CrMnRbSe3 in #11; DFT (r2SCAN); Neel temperature: 265 K; magnon bandwidth: 137 meV
Bi2Sb2Te3Se3 in R3m; HSE06 + spin-orbit coupling; undoped conductivity over relaxation time (a, 900 K): 3.1 ×10¹⁸ per Ω m s; undoped conductivity over relaxation time (c, 300 K): 0.17 ×10¹⁸ per Ω m s; undoped conductivity over relaxation time (c, 600 K): 0.55 ×10¹⁸ per Ω m s; undoped conductivity over relaxation time (c, 900 K): 0.99 ×10¹⁸ per Ω m s
trigonal Ge2Sb2Te5, n-type conduction; r²SCAN + spin-orbit coupling (remark: The undoped crystal's own electrons and holes change the coefficient by 10 μV/K or more up to 10¹⁸ per cm³ at 300 K, up to 10¹⁹ at 600 K and up to 10²⁰ at 900 K, and the second set's often at heavier doping and lower temperature too. Those values, of which some even have their sign reversed, hang on the gap, and on giving electrons and holes the same relaxation time. r2SCAN usually makes a gap too narrow. HSE06 gives these bands a gap of 0.25 eV); highest power factor over relaxation time (600 K): 78 ×10¹⁰ W/(m K² s); highest power factor over relaxation time (900 K): 120 ×10¹⁰ W/(m K² s)
Al5AuPtLa in #44, 197Au Mössbauer parameters; DFT (r2SCAN); quadrupole splitting (Au): -0.30 mm/s; field gradient Vzz (Au): -2.81 ×10²¹ V/m²; field gradient's asymmetry (Au): 0.18
Y3Zn3Ga in Imm2; DFT (r2SCAN); field gradient's asymmetry (Ga): 0.15
V4O3F5 in #8; r²SCAN + spin-orbit coupling; magnetic anisotropy constant: 0.18 MJ/m³; magnetic anisotropy energy: 0.037 meV per magnetic atom
Ca3Sr4Ba2 in #12; DFT (r2SCAN); states at Fermi level: 0.41 per eV per atom; unenhanced Sommerfeld coefficient: 8.64 mJ/(mol K²)
InIrTi6 in #200, 193Ir Mössbauer parameters; DFT (r2SCAN); quadrupole splitting (Ir): -0.02 mm/s; field gradient Vzz (Ir): -0.128 ×10²¹ V/m²; field gradient's asymmetry (Ir): 0.00